Calculated properties

According to HSE06, Ge on Y's site next to a vacancy of O in cubic Y2O3 in Ia-3 (charge 0, spin 1/2, on the Y site with 6 O at a mean 2.28 Å, about C1 symmetry, nucleus: O with 3 Y at 2.14 to 2.23 Å, 3.0 Å from the atom with the most spin) (remark: this charge is never the stable one) has a ¹⁷O isotropic hyperfine coupling constant of -30.4 MHz, an electron–nuclear dipolar coupling constant T for ¹⁷O (A∥ = A_iso + 2T) of -5.85 MHz, a ¹⁷O CQ of -1.51 MHz, a η of 0.84, a spin-up minus spin-down electron count in the atom's Voronoi cell of 0.052 electrons and a PAW-sphere s spin population of the atom of 0.004 electrons. According to PBEsol, the band of the C-C stretch of CH bonded to two C and Pt (mixed with the bend of CH bonded to two C and Pt; the 3rd highest in wavenumber of 4 such; one mode per cell) at the reacting site after the step Pt(MeCp)Me3 → C9H15Pt* + H* (Pt(MeCp)Me3 dissociates at a C-H bond of the ring's methyl) on Ru(0001)-(2×2)-O (hcp hollow, 1/4 ML) (cell area 1.0 nm²) (remark: not checked against measurements; the product may have lower forms) has a per-cell infrared absorption intensity for light polarized normal to the surface of 0.1 km/mol. According to HSE06, the H_i-Ga_Al complex in sapphire (aluminum oxide) (spin state with total moment 1 μB for defect charge -2 and 0 μB for defect charge -3, metastable form of the defect at charge -3) (remark: the pair isn't bound at some charges; such values missed their lab check) has a 0 K emission peak width (FWHM) for capture of a VBM hole by the -3 charge state of 0.76 eV. At the DD-PBE0 on HSE06 geometries level, the Si_B-Mg_B complex in h-boron nitride in P6_3/mmc, no. 194 (at the measured lattice, charge +1, spin 1/2, about C1 symmetry, nucleus: N with 3 B at 1.44 to 1.45 Å, 2.39 Å from the atom with the most spin) shows an a_iso(¹⁴N) of 8.87 MHz, a ¹⁴N dipolar HFCC A_dip (A∥ = A_iso + 2A_dip) of 2.58 MHz, an e²Qq/h (¹⁴N) of 0.26 MHz and a spin-up minus spin-down electron count in the atom's Voronoi cell of 0.041 electrons. According to r2SCAN with HSE06 band edges, the point defect C_Hf in hafnia in Pca2_1, no. 29 (remark: a further charge may be stable) has a highest stable charge q of 3 e. According to PBEsol on HSE06 geometries, the Y_Ge-F_O complex in α-quartz germania in P3_121, no. 152 (charge -1, spin 1/2, about C1 symmetry, nucleus: Ge with 3 O at 1.77 to 1.79 Å, with the most spin) (remark: this charge is never the stable one; the isotropic part lacks core polarization) has a ⁷³Ge Fermi contact hyperfine interaction of -573 MHz and a b(⁷³Ge) (hyperfine tensor with A∥ = a + 2b) of -13.8 MHz. According to binary-encounter-Bethe (BEB) theory on G0W0 levels//ωB97X-D3(BJ), gaseous AlCl(NCO) (name: chloro(isocyanato)aluminium) (remark: not checked against measurements) has a total ionization cross section at an incident electron energy of 70 eV of 10.8 Å², a total ionization cross section at an incident electron energy of 100 eV of 10.5 Å², a total ionization cross section at an incident electron energy of 200 eV of 8.34 Å², a total ionization cross section at an incident electron energy of 500 eV of 4.91 Å² and a total ionization cross section at an incident electron energy of 1000 eV of 2.98 Å². At the ωB97X-D3(BJ) level, the complex formed between MoO2Br2 and GeH3 prior to the gas-phase abstraction yielding MoO2Br and GeH3Br (doublet state) shows an entropy difference ΔS vs. free reactants (298 K, 1 bar) of -141.7 J/(mol K), a bond length d_Mo–Ge of the additional bond between the two reacting species of 2.95 Å, a MBO of the extra Mo–Ge bond between the two reactants of 0.41, a Hirshfeld charge of the first reactant fragment of -0.09 e and a net unpaired spin population on the atoms from the first reactant of 0.47. At the r2SCAN with semicore states level, an In atom (bonded to 6 O at 2.07 to 2.32 Å) in amorphous In-Ga-Zn-O (In:Ga:Zn = 3:2:1) (sample 6, generated by quenching, no defect introduced) (remark: such values missed their lab check, which had only other elements; a learned potential made the glass) shows a QCC C_Q for In-115 of -267 MHz. According to PW6B95-D3(BJ)//ωB97X-D3(BJ), the gas-phase formation of Rh(NH2)3F3 and HF from Rh(NH2)2F4 and NH3 by protonolysis (remark: the same calculation in ωB97M-V missed its lab check on activation energies; spin-contaminated; part of the path wasn't followed, so the barrier may be higher) has a Δ‡H at 298 K (doublet PES, referenced to separated reactants) of 98.4 kJ/mol. At the HSE06-D3(BJ)//r2SCAN+rVV10 with a ωB97M-V cluster correction level, the reaction O-InEt2* + NH3 → O-InEt(NH2)* + C2H6 (co-reactant's ligand exchange; following O-H* + InEt3 → O-InEt2* + C2H6; the grafted In is bonded to one O and one OH of the surface) on (101) face of α-cristobalite (SiO2) bearing 4.9 single silanols (≡Si–OH) per square nanometre (1.63 nm² supercell) (remark: not checked against measurements) shows a reaction energy after byproduct desorption, relative to the separated reactants of -0.55 eV, an energy of reaction with all products still adsorbed, relative to the isolated reactants of -0.80 eV and a desorption energy E_des of the gaseous product of 0.25 eV. According to HSE06 on r2SCAN+rVV10 geometries, wurtzite ZnO with yttrium substituted on 4.17% of cation sites and a compensating cation-vacancy concentration of 2.08% of cation sites (cell relaxed to zero stress, single Zn45Y2O48 SQS, lowest-energy polarization inversion path found with no imposed uniformity, 48 f.u.) (remark: not checked against measurements) has a polarization reversal barrier of 45.0 meV per formula unit. At the PBEsol (partly with r2SCAN force constants) + T-matrix and Boltzmann transport level, the point defect W_Al in zinc-blende aluminum antimonide (1 × 10^20 defects per cm^3, each with charge +1 and 2 unpaired electrons, no phonon scattering by free carriers) (remark: the same calculation in r2SCAN missed its lab check on dopants that give free carriers; leaves out scattering by the defect's spin or reorientation) shows a lattice thermal conductivity κL at 300 K in the mass-only approximation for defect scattering of 20.1 W m-1 K-1. According to r2SCAN, the point defect Ag_Ga in monoclinic gallium(III) oxide (-2 charge state, on the gallium site with 6 oxygen neighbors between 1.94 and 2.07 Å) has a Ga QTAIM charge (single atom, 3.1 Å from the defect centre, lower-valued of 2 site types there) of 1.90 e, a 2-atom average QTAIM charge for the higher-valued of 2 kinds of Ga site 3.1 Å from the defect centre of 2.00 e, a q_Bader(Ga) averaged over 2 atoms 3.3 Å from the defect center of 2.00 e and a Bader charge of one O atom 3.4 Å from the defect center of -1.30 e. At the binary-encounter-Bethe (BEB) theory on G0W0 levels//ωB97X-D3(BJ) level, gaseous TiPh(OMe)3 (name: trimethoxo(phenyl)titanium) (remark: not checked against measurements) shows a maximum total electron-impact ionization cross section of 33.4 Å² and an electron energy at which the ionization cross section peaks of 76 eV. According to binary-encounter-Bethe (BEB) theory on Hartree-Fock orbitals with an ωB97M-V threshold, gaseous GaMe2(NMe3) (name: dimethyl(trimethylamine)gallium) (remark: this method missed its lab check) has a maximum total electron-impact ionization cross section of 19.9 Å².